Q: What does LAK on r2SCAN geometries give for an In atom (bonded to 6 O; 3.84 Å from the defect) at an O vacancy holding two H (charge 0; as two H on metals; the missing O was bonded to 3 In and 1 Zn; nearest metals In at 2.0 Å, In at 2.1 Å, In at 2.4 Å, Zn at 2.7 Å and In at 3.3 Å) in amorphous indium-zinc oxide (2:1 In:Zn) (remark: such values missed their lab check, which had only other elements; a learned potential made the glass)?
A: The quadrupole coupling constant C_Q of ¹¹⁵In is 315 MHz.

Task: estimate the LAK on r2SCAN geometries result for an In atom (bonded to 5 O; to 6 O without the defect; 2.46 Å from the defect) at an O vacancy holding one H (charge +1; as H on metal; the missing O was bonded to 4 In; nearest metals In at 2.3 Å, In at 2.4 Å, In at 2.5 Å, In at 2.5 Å and In at 3.0 Å) in amorphous In2O3 (remark: such values missed their lab check, which had only other elements; a learned potential made the glass; the sign means little, as η is near 1).
Answer: quadrupole coupling constant C_Q of ¹¹⁵In -264 MHz